DFT results

formula; space group; case; theory; result; expt.
cubic CoO; #225; transition: Néel; r2SCAN+U fit to orders; "mean-field Néel temperature by the fit to orders 351 K; Curie-Weiss temperature by the fit to orders -198 K; magnon bandwidth by the fit to orders 68 meV; magnon speed by the fit to orders 19.7 km/s"; Curie-Weiss temperature = -330 K (fcc magnetic ion lattice)
KMn2SbSe; I4mm; transition: Néel; r2SCAN+rVV10 fit to orders, mean field; mean-field Néel temperature by the fit to orders 1274 K; -